| crystal | space group | functional | width of the hyperbolic frequency range [eV] | absorptive part ε2 of the interband dielectric function averaged from 800 to 2500 nm |
|---|---|---|---|---|
| tetragonal MnNiTa₄ | I422, No. 97 | r2SCAN | 0.00 | 53 |
| MgFeGa | P4/nmm | r2SCAN | 0.00 | 32 |
| Ba2Au4ZnSi3 | P-4m2 | r2SCAN | 0.00 | 26 |
| tetragonal Al₃CuRh₂ | P4/mmm, No. 123 | r2SCAN | 0.00 | 34 |